Simulation summary

Be and Zr co-doped wurtzite GaN (16.7% and 16.7% of cation sites, respectively), unstressed, disorder represented by a single Ga32Be8Zr8N48 quasirandom cell by r2SCAN+rVV10 (remark: this method missed its lab check) -> ε∞ (E ⊥ c) 5.92, optical dielectric constant along the c-axis 6.06
aminated monoclinic HfO2(001), with 3.8 bridging NH2 and 3.8 bridging OH per nm², after replacing 3.8 NH2 per nm² by F, 1.05 nm^2 surface supercell by HSE06//r2SCAN+rVV10 (remark: the starting surface has a lower form) -> E_VBM − E_vac of the slab -7.95 eV, E_CBM − E_vac of the slab -2.68 eV